* free pair of neutral selenium and niobium atoms, lowest electronic state found, interaction energy divided by the bare nuclear Coulomb repulsion: scalar-relativistic r2SCAN (remark: not checked against measurements) φ(r = 1.3 Å) 0.00302, φ(r = 1.4 Å) 0.00201, φ(r = 1.5 Å) 0.00127, φ(r = 1.6 Å) 0.000712, φ(r = 1.8 Å) 2.83e-06, φ(r = 2 Å) -0.000360
* an isolated pair of neutral Na and Sr atoms, lowest electronic state found, the interaction energy over the bare nuclei's repulsion: scalar-relativistic r2SCAN (remark: not checked against measurements) φ(r = 0.5 Å) 0.0732, φ(r = 0.6 Å) 0.0509, φ(r = 0.7 Å) 0.0348, φ(r = 0.8 Å) 0.0246, φ(r = 0.9 Å) 0.0181, φ(r = 1 Å) 0.0138
* an isolated pair of neutral Zr and Tl atoms, lowest electronic state found, the interaction energy over the bare nuclei's repulsion: scalar-relativistic r2SCAN (remark: not checked against measurements) φ(r = 0.8 Å) 0.0124, φ(r = 0.9 Å) 0.00856, φ(r = 1 Å) 0.00599
* free pair of neutral tellurium and osmium atoms, lowest electronic state found, interaction energy divided by the bare nuclear Coulomb repulsion: scalar-relativistic r2SCAN (remark: not checked against measurements) φ(r = 0.4 Å) 0.0599, φ(r = 0.45 Å) 0.0467, φ(r = 0.5 Å) 0.0373, φ(r = 0.6 Å) 0.0247, φ(r = 0.7 Å) 0.0166, φ(r = 0.8 Å) 0.0112
* an isolated pair of neutral Cr and Mo atoms, lowest electronic state found, the interaction energy over the bare nuclei's repulsion: scalar-relativistic r2SCAN (remark: not checked against measurements) φ(r = 1.2 Å) 0.00247, φ(r = 1.3 Å) 0.00139, φ(r = 1.4 Å) 0.000696, φ(r = 1.5 Å) 0.000282, φ(r = 1.6 Å) 5.65e-05, φ(r = 1.8 Å) -0.000130
* free pair of neutral bromine and rhenium atoms, lowest electronic state found, interaction energy divided by the bare nuclear Coulomb repulsion: scalar-relativistic r2SCAN (remark: not checked against measurements; lacks spin-orbit coupling, which matters here) φ(r = 1.8 Å) 0.000120, φ(r = 2 Å) -7.52e-05, φ(r = 2.2 Å) -0.000157
* free pair of neutral titanium and antimony atoms, lowest electronic state found, interaction energy divided by the bare nuclear Coulomb repulsion: scalar-relativistic r2SCAN (remark: not checked against measurements; r2SCAN's free Ti atom has a configuration that isn't the lowest in CCSD(T)) φ(r = 1.6 Å) 0.00136, φ(r = 1.8 Å) 0.000540, φ(r = 2 Å) 7.53e-05, φ(r = 2.2 Å) -0.000174, φ(r = 2.4 Å) -0.000288
* an isolated pair of neutral Ca and Cr atoms, lowest electronic state found, the interaction energy over the bare nuclei's repulsion: scalar-relativistic r2SCAN (remark: not checked against measurements) φ(r = 1.1 Å) 0.00719, φ(r = 1.2 Å) 0.00506, φ(r = 1.3 Å) 0.00353, φ(r = 1.4 Å) 0.00246, φ(r = 1.5 Å) 0.00174, φ(r = 1.6 Å) 0.00128